Calculated properties

Calculations on Ca3LuNP2 in Immm with MACE-MPA-0 (machine-learned potential) yield an average volume per atom of 22 Å³ per atom.
Calculations on Fe4CoPd3B4 in Amm2 with DFT (r2SCAN) yield an average volume per atom of 10 Å³ per atom.
Calculations on B4PNSb2 in Pmm2 with DFT-PBEsol yield an average volume per atom of 13 Å³ per atom.
With MACE-MPA-0 (machine-learned potential), we obtain for YCuCoGe2 in I-4m2 an average volume per atom of 17 Å³ per atom.
Calculations on NaScTe2 in P63/mmc with DFT (LDA) yield an average volume per atom of 27 Å³ per atom.
With PET-MAD-S 1.6 (machine-learned potential), we obtain for Al3B2N3As2 in R3m an average volume per atom of 13 Å³ per atom.
Calculations on delafossite YCuO2 in R-3m (+3% biaxial strain in the (0001) plane) with DFT-PBEsol yield an average volume per atom of 16 Å³ per atom.
With PET-MAD-S 1.6 (machine-learned potential), we obtain for Y2Au2ZnHg2 in P-1 an average volume per atom of 22 Å³ per atom.